First-principles data

When C40 molybdenum disilicide (+2.4% (0001) biaxial strain) is calculated with DFT-PBEsol, the frequency of the lowest Γ-point optical mode (negative values denote imaginary frequencies) is 188.7 1/cm.